(101) surface of α-cristobalite SiO2 with a single-silanol density of 4.9 nm⁻², C atom (bonded to H, 2 C and Mg; one of 8 alike) of intact adsorbed Mg(EtCp)2, θ = 0.61 nm⁻² by r2SCAN ΔSCF on r2SCAN+rVV10 geometries (remark: not checked against measurements) → core-level C 1s binding-energy shift (relative to C bonded to H, 2 C and Mg in gaseous Mg(EtCp)2, a mean over 8 such atoms) -0.98 eV, initial-state part of the C 1s shift (relative to C bonded to H, 2 C and Mg in gaseous Mg(EtCp)2, a mean over 8 such atoms) -0.33 eV, final-state (screening) part of the C 1s shift (relative to C bonded to H, 2 C and Mg in gaseous Mg(EtCp)2, a mean over 8 such atoms) -0.65 eV